Mo4Mn5CrFe2 in C2/m / r2SCAN (remark: doubtful: the cell and its end members may not have kept one structure) / Mo₂Cr₃Fe–Mo₂Mn₃Fe mixing energy (R3̄m endmembers as reference) 49.88 meV/atom